Within DFT-PBE, the neutral Ge vacancy (VGe) (site 4 of 5) in triclinic Ge5 Si7 (space group #1) (24-atom simulation cell, Ge-rich chemical potentials) (remark: doubtful) is found to have a formation enthalpy of 2.31 eV.
monoclinic Al1 As1 In1 P1 (space group #8) was studied in DFT-PBEsol (remark: doubtful), where its average electronic part of the relative permittivity equals 10.42 and its zero-frequency electronic refractive index (directional average) equals 3.229.